compound & symmetry & system & functional & mean screening shift of the Ni 2p3/2 core level [eV] \\
\hline
NiRhP & P-62m & - & r²SCAN & -0.06 \\
tetragonal HfVNiRh$_5$ & #123 & element: Ni & r²SCAN & -0.48 \\
monoclinic Tm$_4$Ni$_2$InGe$_4$ & #12 & - & r²SCAN & -0.09 \\
Li2NiP & P63/mmc & element: Ni & r²SCAN & -0.16 \\
tetragonal HfTiNiRh$_5$ & #123 & element: Ni & r²SCAN & -0.47 \\
rhombohedral TbNiAl$_4$Ge$_2$ & #166 & element: Ni & r²SCAN & 0.20 \\
monoclinic HfTaNiP & #11 & - & r²SCAN & -0.13 \\
tetragonal LaNi$_2$Sb$_2$ & #139 & element: Ni & r²SCAN & 0.00 \\